Computed values

Crystal, Symmetry, Functional, Remark, Energy relative to the Fmmm order [meV/atom]
Ga2TeSe, P42/mcm, DFT-PBEsol, doubtful: it includes the strain energy of another functional's geometry, -4.951
ordered InTe0.5S0.5, P21/m, PBE+D2, doubtful: it includes the strain energy of another functional's geometry, -19.28
ordered TiSi0.75Ge0.25, Cmmm, DFT (LDA), doubtful: it includes the strain energy of another functional's geometry, -6.153